First-principles data

According to PBEsol, the neutral point defect Vac$_{\mathrm{Ag}}$ (14-fold site) in Pd$_4$Ag$_3$Te (No. 139) (32-atom supercell, elemental reference states) has a formation energy of 1.21 eV.
At the HSE06 level, the (11-20) surface of Pt2AuCu (P63/mmc) (5.5 Å film) shows a work function φ of 5.31 eV.
According to optB86b-vdW, a (110) slab of V$_2$MoMn (~8 Å thick, outermost Mn replaced by Hf) has a work function φ of 4.59 eV.
According to r²SCAN, a neutral Zr vacancy in ZrGa2Al (I-4m2) (36-atom cell) has a mean outward relaxation of the nearest neighbours around the defect of -0.075 Å and a largest host-atom relaxation distance of 0.266 Å.
At the r2SCAN+D3(BJ) level, the neutral point defect Vac$_{\mathrm{Se}}$ in TiSnS$_2$Se$_2$ (No. 164) (54-atom supercell) shows a M$_{tot}$ per cell of 0.000 μ_B and a largest on-site spin moment of 0.066 μ_B.
According to HISS, Ge$_{10}$SiC (No. 8) has a density of states within about 0.4 eV of the Fermi energy of 0.034 states/eV per atom.
At the r²SCAN level, a (100) slab of VRh$_8$ (around 8 Å thick, {110} surface in the parent cubic setting, substitutional Co on the outermost Rh sites) (remark: doubtful) shows a net spin moment of 0.84 μ_B/atom.
According to MACE-MPA-0 (machine-learned potential), Li$_4$OBrCl (No. 63) has a compression modulus of 40 GPa.
At the MS0 level, the neutral point defect S$_{\mathrm{Se}}$ (site 1 of 3) in ordered Sc$_2$S$_{0.5}$Se$_{2.5}$ (No. 12) (30-atom supercell) shows a density of states within about 0.4 eV of the Fermi energy of 0.079 states/eV per atom.
At the PBEsol level, the (110) surface of CoAg$_2$Al$_2$ (No. 107) (film 14.6 angstroms in thickness) shows a density of states within about 0.2 eV of the Fermi energy of 0.512 states/eV per atom, a near-E$_F$ spin polarization of -12.81 % and a largest on-site spin moment of 0.690 μ_B.
At the r²SCAN level, Sc$_5$Cu$_5$O$_{13}$ (No. 1) shows a largest on-site spin moment of 0.595 μ_B.
According to r²SCAN, the point defect Cl$_{\mathrm{O}}$ (site 1 of 8) in Ti$_2$TaNbO$_8$ (No. 8) (1/32 substitution) (remark: doubtful: a label or description may not fit the structure that was computed) has a mean dopant-site bond length (CN = 3) of 2.595 Å.
According to WC, Ta$_2$WSn (No. 40) has a formation energy per atom of -0.02 eV per atom.
According to HSE06, the (100) surface of Nb8Mn (I4/mmm) (9.7 Å film) has a density of states within about 0.2 eV of the Fermi energy of 0.756 states/eV per atom.
At the PBEsol level, WSTe (F-43m) shows a density of states within about 0.4 eV of the Fermi energy of 0.631 states/eV per atom.
According to WC, Zr substituting for Sc (site 2 of 2) in MgSc4In3 (Pmma) (1 in 16) has a density of states within about 0.4 eV of the Fermi energy of 0.849 states/eV per atom.
At the HSE06 level, the (010) surface of K$_2$CdSbH (No. 11) (film 9.6 angstroms in thickness) shows a calculated band gap of 1.91 eV.
At the HISS+SOC level, the neutral point defect Vac$_{\mathrm{Ta}}$ (site 1 of 2) in ZrTa$_2$C$_3$ (No. 15) (36-atom supercell) shows a density of states within about 0.4 eV of the Fermi energy of 0.177 states/eV per atom.
At the r²SCAN level, Ni$_6$CuAl$_5$ (No. 12) shows a lattice parameter a of 7.021 Å, a unit cell dimension b of 12.03 Å and a unit-cell parameter c of 4.005 Å.
According to HSE06, the (110) surface of ordered Ba$_{0.5}$Sr$_{0.5}$ (No. 227) (film 10.1 angstroms in thickness) has a calculated band gap of 0.00 eV.
At the MACE-MPA-0 (machine-learned potential) level, the point defect Sb$_{\mathrm{S}}$ (site 3 of 3) in Pb$_6$S$_5$Se (No. 47) (1/10 substitution) shows a substitution energy of 1.63 eV.
At the rev-vdW-DF2 level, a free-standing 2D crystal of ZrSHCl (No. 160) (1L) shows a hole eff. mass (directional harmonic avg.) of 0.615 m0.
At the TM level, HfNb$_3$Rh$_{12}$ (No. 229) (remark: doubtful: it includes the strain energy of another functional's geometry) shows a formation energy per atom of -0.60 eV per atom.
According to LDA, Zn substituting for Mn in BaSrMn2O5 (P4/mmm) (1 in 8) (remark: not the ground state; doubtful: it includes the strain energy of another functional's geometry) has a substitution energy of 0.10 eV.
According to r²SCAN, the (100) surface of NpFe$_2$Si$_2$ (No. 139) (film 7.8 angstroms in thickness) (remark: doubtful: the cell isn't fully relaxed) has a density of states within about 0.2 eV of the Fermi energy of 0.753 states/eV per atom, a near-E$_F$ spin polarization of 6.35 % and a largest on-site spin moment of 3.679 μ_B.
At the r²SCAN level, In3Sn (I4/mmm) shows a density of states within about 0.2 eV of the Fermi energy of 0.438 states/eV per atom and an average Fermi velocity of 13.65 10⁵ m/s.
At the HSE06+D3(BJ) level, a neutral Se vacancy (site 5 of 5) in TiSn4Se10 (P-3m1) (45-atom cell, from the pure elements) (remark: doubtful: it includes the strain energy of another functional's geometry) shows a formation energy of 1.69 eV.
At the r²SCAN level, BaNiGe (No. 62) shows a density of states within about 0.4 eV of the Fermi energy of 0.571 states/eV per atom.
At the r2SCAN+SOC level, the (001) surface of Sc$_3$SeS$_2$ (No. 71) (film 11.1 angstroms in thickness) shows a density of states within about 0.2 eV of the Fermi energy of 0.556 states/eV per atom.
According to LDA, V2W3N5 (Cm) has a density of states within about 0.4 eV of the Fermi energy of 0.509 states/eV per atom.
According to HSE06, the (101) surface of Sc$_4$ZrNi$_5$ (No. 123) (film 6.1 angstroms in thickness) (remark: doubtful: it includes the strain energy of another functional's geometry) has a γ$_{surf}$ of 1.77 J m⁻².
At the r²SCAN level, the neutral point defect Ni$_{\mathrm{Al}}$ (next to 6 Al, 2 Co, 2 Ir and 4 Ni) in IrCoNi$_4$Al$_6$ (No. 107) (24-atom supercell) shows a density of states within about 0.4 eV of the Fermi energy of 0.575 states/eV per atom.